Calculated properties

BiSbO4 in Cmmm, -1.6% biaxial strain in the (001) plane by r²SCAN+SOC => hole effective mass m_h* harmonically averaged over directions 0.672 m0
InGa₃Al₂N₆ (indium gallium aluminum nitride) in #115, biaxially strained by +3% in the (001) plane by HSE06@PBE => theoretical minimum vertical band gap 2.426 eV